- the gas-phase ligand exchange Rh(CH2CHCH2)(CO)2 + Ga(CH3)3 → Rh(CH3)(CO)2 + Ga(CH2CHCH2)(CH3)2: ωB97X-D3(BJ) distance between the Rh and C atoms of the reacting bond in the first reactant 2.17 angstrom, Mayer's bond order for the reacting rhodium-carbon bond in the first-listed reactant 1.51, Hirshfeld charge of Rh in the first reactant 0.16 e, separation between the Ga and C atoms of the second reactant's reacting bond 1.97 angstrom, Ga-C Mayer BO (reacting bond, reactant 2) 1.03, charge on the gallium centre in the second reactant by Hirshfeld partitioning 0.52 e